DFT results

## a-Si2N2O with 1.7 NH2/nm², 3.4 OH/nm² and 3.4 NH/nm², recoil ejection of NH from the surface, NH with 2 N-Si bonds to the surface given 10.66 eV of translational energy straight out along the normal, its N starting 1.94 Å under the highest atom, single run in a 1.18 nm² cell at 0 K
r2SCAN molecular dynamics results
remark: a learned potential made the glass
vertical displacement of NH at 4.76 fs: 0.54 Å
vertical displacement of NH at 10.3 fs: 1.03 Å
vertical displacement of NH at 18.48 fs: 1.52 Å
vertical displacement of NH at 30.84 fs: 2.00 Å
vertical displacement of NH at 44.21 fs: 2.51 Å
vertical displacement of NH at 58.4 fs: 3.01 Å